| crystal | symmetry | system | method | remark | result |
|---|---|---|---|---|---|
| rock salt Al0.75Sc0.25N with P on 8.33% of the anion sites | - | fully relaxed Al36Sc12P4N44 supercell, one special quasi-random structure | r2SCAN+rVV10 | - | effective coordination number of Al 5.0; mean bond distance of Al to its bonded neighbours 2.031 Å; effective coordination number of Sc 5.5; mean bond distance of Sc to its bonded neighbours 2.195 Å; effective coordination number of N 5.2; mean bond distance of N to its bonded neighbours 2.057 Å |
| reaction Rh(EtCp)(cod)(g) + 9/4 CH3CH2OH(g) → Rh(s) + 9/4 CH2CO(g) + 15/2 C2H4(g) | - | cod: 1,5-cyclooctadiene | rev-vdW-DF2 | this method missed its lab check, putting depositions too far uphill | ΔE_elec of reaction 7.59 eV; thermodynamic driving force as ΔG of reaction at 200 °C, each gas at 1 bar 1.36 eV; thermodynamic driving force as ΔG of reaction at 300 °C, each gas at 1 bar 0.22 eV; thermodynamic driving force as ΔG of reaction at 400 °C, each gas at 1 bar -0.91 eV |
| clean (0001)-oriented α-Al2O3 surface | - | surface O atom (bonded to 5 Al; 2.2 Å below the adsorbate-free surface's top heavy atom; one of 2 alike) beside intact adsorbed MgCp2, 0.73 nm⁻² coverage | r2SCAN on r2SCAN+rVV10 geometries | partly dissociated, with a bond stretched by over 18% | ground-state q_Bader(O) -1.70 e; O Bader charge (core-hole state, incl. hole charge) -0.99 e; peak-to-peak variation of the initial-state oxygen 1s shift among like atoms 0.07 eV |
| c-Si | - | N–As complex (N_i–As_Si), charge +1, spin 1/2, about C1 symmetry, nucleus: As with 4 Si at 2.40 to 2.42 Å, part of the defect, 4.57 Å from the atom with the most spin | HSE06 | this charge is never the stable one | ⁷⁵As nuclear quadrupole coupling constant -17.6 MHz; asymmetry parameter of the electric-field-gradient (EFG) tensor 0.55; net spin within the atom's Voronoi cell 0.007 electrons; l = 1 component of the spin population in the atom's PAW sphere 0.003 electrons |
| bare Cu(111) | - | reaction [C5H7N2]* + Ru(tmm)(CO)3 → [C5H7N2]Ru(tmm)(CO)2* + CO (Ru(tmm)(CO)3 = tricarbonyl(trimethylenemethane)ruthenium) at a full inhibitor layer of 1,3-dimethylimidazol-2-ylidene (bound by IMe → C5H7N2* + ½ H2; 3.4 per nm²), 1.48 nm² cell, gas at 10 Pa | transition-state theory on rev-vdW-DF2//r2SCAN+rVV10 | not checked against measurements; from a constrained structure, not a true saddle; with estimated vibrations | log k (base 10, k in s⁻¹) for the surface reaction from the adsorbed state at 250 °C -26.2 |
| a 3-atom Al cluster on α-cristobalite SiO2(101) with 4.9 single silanols per nm² | - | unreacted with the surface | rev-vdW-DF2 | the same calculation in r2SCAN+rVV10 missed its lab check; may include a change of the surface itself; rests on an intact structure that is metastable against reacting with the surface | energy of the heaped or upright form less the flat-lying form -0.22 eV |
| monoclinic HfO2 | P21/c | Hg on Hf's site, net spin 1 μB at charge -3 and 0 μB at charge -4, in a metastable form at charge -3 | HSE06 | one charge is never the lowest (negative U); it has rearranged away from the named sites; the host also self-traps holes; such energies were too low in their lab check | vertical transition energy for radiative hole capture, initial charge state -4 2.55 eV; vertical valence-band-to-defect transition energy, initial charge -3 5.47 eV |
| the gas-phase dissociation HCl → Cl + H | - | - | ωB97M-V//ωB97X-D3(BJ) | not checked against measurements | bond dissociation energy at 0 K 4.39 eV |
| clean TiO2 anatase (101) | - | etch step *Ti + *OH + HBr(g) → *Ti-Br + H2O(g) (HBr turning OH into H2O; once the site has reacted with 1 HBr), simulation cell of 1.16 nm² | r2SCAN+rVV10 | - | zero-point energy correction to the barrier relative to the adsorbed reactant -0.02 eV; ΔE_ZPE of the transition state vs. separated reactants 0.00 eV; ΔZPE_ads (before reaction) 0.02 eV; zero-point energy correction to the reaction energy from separated reactants to separated products 0.07 eV |
| Si DB (Si2O≡Si•) near the Si(001)/nitrided SiO2/HfO2 interface | - | 0.4 Å into the silicon from its upper (001) interface with SiO2 (interface 1) | HSE06 | one site in one model | net magnetic moment (spin only) in charge state +1 0.00 μB; shortest interatomic distance from the Si atom to a bonded neighbour, O, charge state +1 1.614 Å; IAO partial charge on Si (charge state +1) 0.85 e |
| CH3CHCH2(ads) → CH3CCH2(ads) + H(ads) on the Co(0001) surface | - | - | r2SCAN+rVV10//rev-vdW-DF2 | not checked against measurements | energy change of the surface reaction, each species adsorbed on its own 0.22 eV |
| gas-phase dissociative electron attachment e⁻ + c-C5F8 → C5F7 (SMILES F[C]1C(F)=C(F)C(F)(F)C1(F)F) + F⁻ | - | parent molecule: octafluorocyclopentene | PBE0-D3(BJ)//ωB97X-D3(BJ) | not checked against measurements | thermochemical threshold at 0 K 1.10 eV |
| Ta | Im-3m | randomly placed interstitial O atoms, 3.0 per 100 lattice sites | LDA on PBEsol geometries | - | DOS at E_F 1.1 states/(eV atom) |
| Si–N bond cleavage by aqueous H2PO4⁻ in the silicon nitride cluster model Si(NH2)3-NH2 | - | 3 additional explicit H₂O, etchant at 1 mol L⁻¹, associative reaction path | ωB97M-V/SMD//B3LYP-D4 | this method missed its lab check; the change with temperature is unreliable; ωB97M-V's Si-N barriers are far below those from measured etch rates | Gibbs free energy barrier at 80 °C (largest rise from the reactants or any preceding minimum) 41.6 kJ mol⁻¹; per-bond log10 TST rate (rate in s⁻¹) for 1 M etchant at T = 80 °C 6.7; Gibbs free energy barrier at 160 °C (largest rise from the reactants or any preceding minimum) 56.9 kJ mol⁻¹; per-bond log10 TST rate (rate in s⁻¹) for 1 M etchant at T = 160 °C 6.1 |
| the reaction C2H4* → 2 CH2* on Ru(0001) | - | - | harmonic transition-state theory on rev-vdW-DF2 | this method missed its lab check on barriers | lg(k_fwd/s⁻¹) at 200 °C 3.8; lg(k_fwd/s⁻¹) at 300 °C 5.5; lg(k_fwd/s⁻¹) at 400 °C 6.7; log₁₀(k_−1/s⁻¹), reverse step, per site with θ = 1 for each reacting adsorbate, T = 300 °C 3.1; common logarithm of the reaction probability per molecule striking the surface from the gas at 300 °C 0.0 |
| the gas-phase reaction Rh(hfac)(CO)2 → Rh(hfac)(CO) + CO | - | hfac: hexafluoroacetylacetonate | PBE0-D3(BJ) | not checked against measurements | molar enthalpy of reaction at 298 K 227.3 kJ mol⁻¹; reaction entropy at 298 K and 1 bar 162 J/(mol K) |
| interstitial oxygen in amorphous indium gallium zinc oxide (In:Ga:Zn = 5:1:6) | - | at a site where it rests at charge 0 as a peroxide ion, with O bonded to Ga at 1.88 Å, In at 2.37 Å, and O bonded to Zn at 2.01 Å, Zn at 2.12 Å, In at 2.36 Å, Fermi level at the conduction band minimum, against ½O2 | HSE06 (relaxed in HSE06) | a learned potential made the glass; not checked against measurements, and a related check on crystals missed; one site in one model; includes a lasting rearrangement of the glass | E_form, charge state -1 0.31 eV; E_form, charge state -2 -0.52 eV |
| the aqueous conversion of [Cu(C3H4N2)(H2O)4]²⁺ (square pyramidal, doublet, ligand bound by 1 ring N, protonated at ring N) to [Cu(C3H4N2)(H2O)5]²⁺ (octahedral, doublet, ligand bound by 1 ring N, protonated at ring N) | - | balanced by liquid water; ligand, in any protonation state: imidazole | ωB97M-V/SMD//B3LYP-D4 with 12 explicit outer waters and a learned potential's vibrations | not checked against measurements; unsure by about 10 kJ/mol | ΔG° at 25 °C 2.0 kJ mol⁻¹ |
| cubic Ni | Fm-3m | solute element Ag at the (111)-oriented free surface, referenced to silver replacing a surface-layer nickel atom in the middle of the terrace, one solute per 7.3 Å of step, on unreconstructed vicinal (332) with terraces of width 11.3 Å and close-packed B steps exposing triangular microfacets | PBEsol | not checked against measurements | E_site (solute replacing Ni at the step edge) -0.38 eV; E_site (solute replacing top-layer Ni at the step foot) 0.70 eV; site energy of the solute adsorbed at the step, with a bulk reservoir for the extra nickel atom -0.28 eV; E_site (solute adatom on the terrace, μ_Ni = E_bulk per atom) 0.28 eV |
| gas-phase reaction Si(NH2)4 → Si(NH2)3 + NH2 | - | - | a collision-limit estimate on r2SCAN-D4//PBE0-D3(BJ) | not checked against measurements | log10 of the upper limit to the high-pressure-limit rate constant (s⁻¹) at 200 °C -29.2; log10 of the upper limit to the high-pressure-limit rate constant (s⁻¹) at 300 °C -20.7; log10 of the upper limit to the high-pressure-limit rate constant (s⁻¹) at 400 °C -14.7 |
| one Ir atom on a free-standing 1H-WS2 sheet with an O impurity on one S site of the upper surface | - | - | r2SCAN+rVV10 | this method missed its lab check | E_TS (through-sheet penetration, free atom = 0) 0.71 eV; transition-state energy of through-layer migration, bulk iridium as reference 8.30 eV; energy difference between the penetration transition state and an adatom on the pristine sheet, positive if the transition state is higher 3.52 eV |
| Mo(PF)* → Mo* + PF* on the Mo(110) surface | - | - | harmonic transition-state theory on RPBE//rev-vdW-DF2 | - | lg(k_fwd/s⁻¹) at 200 °C 4.5; lg(k_fwd/s⁻¹) at 300 °C 5.9; lg(k_fwd/s⁻¹) at 400 °C 6.9; log₁₀(k_−1/s⁻¹), reverse step, per site with θ = 1 for each reacting adsorbate, T = 300 °C 5.8 |
| gas-phase reaction LuBr2⁻ → LuBr + Br⁻ | - | - | ωB97M-V//ωB97X-D3(BJ) | not checked against measurements | dissociation energy D_0 2.34 eV |
| a shorted capacitor of tetragonal (P4mm) PbTiO3 (001) between Rh-ended RhAl(001) electrodes | - | 17 cation planes thick, ending in TiO2, CsCl-type RhAl strained to fit the film, abrupt single-domain model | PBEsol with a finer k-mesh on r2SCAN+rVV10 geometries | the same calculation in HSE06 missed its lab check; the electrode is strained by up to 7.8%; carriers spilled into the film in r2SCAN+rVV10, so barriers and fields reflect a pinned band edge, not the interface | Schottky barrier for electrons Φ_Bn (P away from the contact) 0.68 eV; electron injection barrier at the electrode to which the polarization points -0.24 eV; p-type SBH (polarization away from the interface) 0.97 eV; hole barrier Φ_h at the interface with positive bound polarization charge 1.89 eV |
| Pt(111) (clean surface) | - | reaction HfI4 → HfI3* + I*, 1.07 nm² slab cell, gas phase at 10 Pa | transition-state theory on rev-vdW-DF2//r2SCAN+rVV10 | this method missed its lab check on sticking probabilities; its electronic state is in doubt; the product can fall back, so it assumes a further step that takes 1 s | log10(r_net / s⁻¹) per site at 150 °C, competing reactions neglected 2.5; log10(r_net / s⁻¹) per site at 250 °C, competing reactions neglected 2.0; log10(r_net / s⁻¹) per site at 350 °C, competing reactions neglected 1.6; log10(r_net / s⁻¹) per site at 450 °C, competing reactions neglected 1.3 |
| CH on the γ-TiAl(110) surface terminated by Al | - | - | rev-vdW-DF2 | - | minimum adsorbate–surface C–Al distance 2.07 Å; minimum adsorbate–surface C–Ti distance 2.14 Å; C-H bond length of the adsorbed species 1.11 Å |
| Cu2O(100) with a bridging OH density of 5.6 nm⁻², as a model of the native oxide on Cu | - | reaction MoCl5 → MoCl4* + Cl*, A = 1.43 nm² per cell | r2SCAN+rVV10 | the product is barely a minimum | d_Mo-O (new bond, product state) 2.01 Å; d_Cl-Cu (new bond, product state) 2.48 Å |
| orthorhombic Pca2_1 Hf0.5Zr0.5O2 with Gd and Ga on 3.12% and 3.12% of the cation sites and compensating V_O on 1.56% of the O sites | - | 0 GPa, one Hf15Zr15GdGaO63 quasirandom supercell, lowest of the unconstrained ferroelectric switching paths found, 32 formula units | HSE06 on r2SCAN+rVV10 geometries | 4f levels left out | calculated band gap E_g (at the transition state) 5.42 eV |
| gas-phase reaction TaCl4(NH2) → TaCl4 + NH2 | - | - | PBE0-D3(BJ) | not checked against measurements | DH_298 (bond dissociation enthalpy) 346.2 kJ mol⁻¹; reaction entropy at 298 K and 1 bar 170 J/(mol K) |
| t-phase ZrO2 (space group P42/nmc) with 18.8 cation% Si | - | fully relaxed Zr26Si6O64 supercell, one special quasi-random structure | PBEsol | not checked against measurements; the tetragonal cell is distorted, and is tetragonal only on average | direction-averaged optical permittivity 5.15 |
| gas-phase dissociation AlCl3(NCMe)⁺ → AlCl3 + MeCN⁺ | - | NCMe: acetonitrile | ωB97M-V//ωB97X-D3(BJ) | not checked against measurements | dissociation energy D_0 3.20 eV |
| LaRe2Si2 | Imma | r2SCAN structure, axes a < b < c | r2SCAN | - | Sharvin conductance per unit area through the (111) plane 0.273 ×10¹⁵ S/m² |